## 4H-carborundum (P6_3mc), Ge_Si–O_C, 4H polytype, charge +1, spin 1/2, on the hexagonal site of C and the quasi-cubic site of Si, about Cs symmetry, nucleus: C with 3 Si at 1.86 to 1.87 Å and 1 Ge at 1.93 Å, 1.93 Å from the atom with the most spin
r²SCAN on HSE06 geometries results
remark: in a test radical the isotropic part was over 25% off the all-electron value
¹³C Fermi contact term a: 16.5 MHz
b(¹³C) (where A∥ = a + 2b): 5.71 MHz